Computed values

LDA gives trigonal ZrHf2Se4Te2 in P3m1 (remark: doubtful: it includes the strain energy of another functional's geometry) a heat of formation of -1.16 eV atom⁻¹.
r²SCAN gives trigonal RbLiHfF6 in P312 (remark: doubtful: two programs disagree under PBEsol) a heat of formation of -3.68 eV atom⁻¹.
HSE06 gives tetragonal Zr2Bi in I4/mmm a heat of formation of -0.45 eV atom⁻¹.
PBEsol predicts that rhombohedral KRhS2 in R-3m has a heat of formation of -0.53 eV atom⁻¹.
AM05 predicts that RuW2N3 in Cm (remark: doubtful: it includes the strain energy of another functional's geometry) has a heat of formation of -0.16 eV atom⁻¹.
PET-MAD-S 1.6 (machine-learned potential) gives tetragonal AuAlS2 in I-42d a heat of formation of -0.73 eV atom⁻¹.
r²SCAN predicts that monoclinic Cu2Al2SO3 in Pm has a heat of formation of -1.74 eV atom⁻¹.
MS0 predicts that monoclinic Ti2MoAl2 in C2/m has a heat of formation of -0.31 eV atom⁻¹.
r²SCAN+rVV10+SOC gives triclinic Cu2TlAlSeS3 in P1 a heat of formation of -0.63 eV atom⁻¹.
HSE06 predicts that CaLaIrGa in Amm2 has a heat of formation of -0.63 eV atom⁻¹.
MACE-MPA-0 (machine-learned potential) predicts that hexagonal HfZr2O3 in P-62c has a heat of formation of -2.48 eV atom⁻¹.
LDA predicts that rhombohedral ZrSn2Se6 in R-3 has a heat of formation of -0.59 eV atom⁻¹.
HSE06 predicts that tetragonal BaPt2BAs in I4mm has a heat of formation of -0.60 eV atom⁻¹.
RPA@r²SCAN gives L10 TiGa a heat of formation of -0.50 eV atom⁻¹.
PBEsol gives tetragonal V4IrAu in P4/mmm a heat of formation of -0.12 eV atom⁻¹.
HSE06 predicts that rhombohedral strontium hexafluorotitanate in R-3m has a heat of formation of -3.80 eV atom⁻¹.
PET-OMAD-S (machine-learned potential) predicts that orthorhombic ordered Cd0.6Hg0.4S0.2Te0.8 in Imm2 has a heat of formation of -0.31 eV atom⁻¹.
optB88-vdW predicts that orthorhombic germanium dioxide in Pnma (remark: doubtful: it includes the strain energy of another functional's geometry) has a heat of formation of -1.75 eV atom⁻¹. Experimentally, GeO2 (amorphous) has a formation enthalpy of -128.3 kcal/mol (298 K, glass).
r²SCAN+rVV10 gives monoclinic NbWTe4 in Cm a heat of formation of -0.31 eV atom⁻¹.
LDA predicts that orthorhombic ordered Rb0.5K0.5Sr0.25Ca0.75Sb in Fmm2 (remark: doubtful: it includes the strain energy of another functional's geometry) has a heat of formation of -0.81 eV atom⁻¹.
r²SCAN+rVV10 gives tetragonal YRhAl5 in P4/mmm a heat of formation of -0.66 eV atom⁻¹.
PET-OMAD-S (machine-learned potential) gives Al2PSb in R-3m a heat of formation of -0.17 eV atom⁻¹.
SOGGA gives TiTa2Mo3 in Cmm2 a heat of formation of -0.03 eV atom⁻¹.
AM05 predicts that orthorhombic ordered Cs0.25Rb0.5K0.25H in Cmmm has a heat of formation of -0.13 eV atom⁻¹.